{"compound": "an O vacancy in amorphous In-Ge oxide (In:Ge = 5:1)", "system": "Fermi level at the conduction band minimum, against ½O2", "method": "HSE06 (relaxed in HSE06)", "remark": "a learned potential made the glass; not checked against measurements", "standard deviation over sites of the formation energy (charge +2) [eV]": 0.69}
{"compound": "F interstitial in amorphous Ga-Zn-O (Ga:Zn = 1:1)", "system": "Fermi energy at E_C, chemical potential set by ½F₂", "method": "HSE06 (relaxed in HSE06)", "remark": "a learned potential made the glass; not checked against measurements", "standard deviation over sites of the formation energy (charge -1) [eV]": 0.31}
{"compound": "H interstitial in amorphous In-Ga-Zn-O (In:Ga:Zn = 5:1:6)", "system": "Fermi energy at E_C, chemical potential set by ½H₂", "method": "DD-PBE0", "remark": "a learned potential made the glass; not checked against measurements", "standard deviation over sites of the formation energy (charge +1) [eV]": 0.20}
{"compound": "H interstitial in amorphous In-La-O (In:La = 5:1)", "system": "Fermi energy at E_C, chemical potential set by ½H₂", "method": "DD-PBE0", "remark": "a learned potential made the glass; not checked against measurements", "standard deviation over sites of the formation energy (charge +1) [eV]": 0.31, "standard deviation over sites of the formation energy (charge -1, counting only the hydride at -1) [eV]": 0.35}
{"compound": "V_O containing one H in amorphous In_1Sn_1Zn_1O_x", "system": "E_F at the conduction band edge, referenced to half the total energies of O₂ and H₂", "method": "HSE06", "remark": "a learned potential made the glass; not checked against measurements; some of its traps are shallow in r2SCAN, and may ionise in a larger cell; at some sites another trap is over 1 eV lower", "standard deviation over sites of the formation energy (charge -1) [eV]": 0.85}